## CuIn₂AsSe₂ (I4̄m2, #119), (1 0 0) slab, 4.2 Å thick film
AM05 results
computed minimum vertical band gap: 0.626 eV

## Sn₂GeS₂Se₄ (C2/m, #12)
SCAN+rVV10 results
computed minimum vertical band gap: 0.657 eV

## CdPo (cadmium polonide) (F4̄3m, #216), (1 1 0) slab, 11.8 Å thick film
HSE06 results
computed minimum vertical band gap: 1.166 eV

## Cd₄ZnSe₂Te₃ (Imm2, #44), (0 1 0) slab, 4.4 Å thick film
HSE06 results
computed minimum vertical band gap: 2.505 eV